| Compound | System | Method | Remark | Electronic energy of the third intermediate relative to the separated reactants (adduct) [kJ/mol] | Electronic energy of the fourth transition state relative to the separated reactants (Si-O forms) [kJ/mol] | Electronic energy of the fourth intermediate relative to the separated reactants (adduct) [kJ/mol] | Electronic energy of the fifth transition state relative to the separated reactants (2 H transfers) [kJ/mol] | Electronic energy of the fifth intermediate relative to the separated reactants (adduct) [kJ/mol] | Electronic energy of the sixth transition state relative to the separated reactants (2 H transfers) [kJ/mol] |
|---|---|---|---|---|---|---|---|---|---|
| HF-aided reaction of Si(NH2)3-N(SiH3)2 (SiN cluster model) with liquid water to break the Si-N bond | 3 additional explicit water molecules, 1 M etchant, associative mechanism | ωB97M-V/SMD//B3LYP-D4 | this method missed its lab check | -136.5 | -82.0 | -93.3 | -77.7 | -165.3 | -78.0 |